First-principles data

r2SCAN, without spin-orbit coupling, over all directions predicts that ordered Mg0.25Cd0.75S (P-43m) has an electron effective mass of 0.21 electron masses.
HSE06 with spin-orbit coupling where it matters, over all directions predicts that SrTa2O6 (Pnma) has an electron effective mass of 1.13 electron masses.
r2SCAN, without spin-orbit coupling, over all directions predicts that AlCdCuTe3 (C222_1) has an electron effective mass of 0.13 electron masses.
r2SCAN+rVV10 predicts that α-hafnium tungstate has an electron effective mass of 3.78 electron masses.